Formula; Case; Theory; Remark; Isotropic hyperfine constant a(²⁹Si) [MHz]; Silicon-29 dipolar hyperfine coupling constant (A∥ − A_iso)/2 [MHz]
4H-silicon carbide; nearest-neighbor F_i–Si_C pair, 4H polytype, charge 0, spin 1/2, on the hexagonal site of C, about Cs symmetry, nucleus: Si with 3 C at 1.84 to 1.91 Å, 1 F at 2.07 Å and 1 Si at 2.22 Å, 2.22 Å from the atom with the most spin; r²SCAN on HSE06 geometries; "this charge is never the stable one; the isotropic part lacks core polarization"; -48.2; -13.5